## Ca$_{3}$Ga$_{2}$O$_{6}$ (I4/mmm, #139), nitrogen dopant on an oxygen site (2-fold site), 4.17% N doping
PBEsol results
total magnetization of the cell: 1 Bohr magnetons
highest spin magnetic moment among all atomic sites: 0.592 Bohr magnetons

## Sr$_{6}$Sb$_{3}$O$_{2}$, (101) surface slab, ca. 15 Å thick, in the ordered crystal's own setting, outermost O sites occupied by N
PBEsol results
work function: 3.35 eV

## PbB$_{4}$O$_{7}$ (Pmn2$_{1}$, #31), phosphorus dopant on an oxygen site (site 1 of 4), 1 in every 28 substituted
PBEsol results
substitution energy: 7.21 eV

## Sr$_{2}$Ag$_{3}$GaAl$_{4}$ (P$\bar{4}$m2, #115), neutral argon at an interstitial site, 30-atom supercell
r2SCAN+SOC results
near-Fermi-level density of states (DOS, window half-width ≈ 0.4 eV): 0.387 states/eV per atom

## Ba$_{4}$PdZn$_{3}$ (Pmm2, #25), indium dopant on a zinc site (site 3 of 3), 1 in every 12 substituted
r2SCAN+SOC results
remark: doubtful: it includes the strain energy of another functional's geometry
substitution energy: -0.69 eV

## NbAuSe$_{2}$ (P6$_{3}$/mmc, #194)
r²SCAN results
lattice parameter a: 3.486 angstrom
cell parameter along the c axis: 16.28 angstrom
density: 8.681 g/cm^3
nearest-neighbor distance averaged over all atoms: 2.478 angstrom
smallest interatomic separation: 2.441 angstrom

## MgY$_{3}$Rh$_{8}$ (Cm, #8)
r²SCAN results
near-Fermi-level density of states (DOS, window half-width ≈ 0.4 eV): 0.740 states/eV per atom

## CsSrF$_{3}$ (P4/mbm, #127), neutral vacant fluorine site (4-fold site), supercell size: 40 atoms, reference: pure elements
HSE06 results
remark: doubtful: it includes the strain energy of another functional's geometry
E$_{f}$: 6.45 eV